[PBE+D3(BJ)] GaSb (gallium antimonide) in R3̄m: density of states within about 0.2 eV of the Fermi level = 0.502 states/eV per atom, mean Fermi velocity = 13.06 10⁵ m/s
[vdW-DF2] FeCo2Ni4Au in Pmm2, on the lattice of FeCo2Ni4Cu: density of states within about 0.2 eV of the Fermi level = 0.886 states/eV per atom, spin polarisation near the Fermi level = -67.50 %, largest spin moment on one atom = 2.551 μB